Simulation summary

formula & space group & theory & formation energy [eV atom⁻¹] \\
\hline
Nb₂TaSi₃C₆ & P3m1 & PET-MAD-S 1.6 (machine-learned potential) & -0.07 \\
Zr-Nb-Rh compound Zr₂NbRh & P4/mmm & SCAN & -0.45 \\
potassium bismuth niobium oxide KBi₂NbO₆ & C2/m & hybrid DFT (HSE06) & -1.81 \\
tin lead silicide Sn₂Pb₉Si & P3m1 & DFT-PBEsol & 0.31 \\